First-principles data

TaNbW$_2$Te$_8$ in Pm
functional: DFT (PBE)
remark: doubtful: it includes the strain energy of another functional's geometry
ΔH$_{mix}$ relative to NbWTe$_4$ (Pmn21) and TaWTe$_4$ (Pmn21): 0.061 meV/atom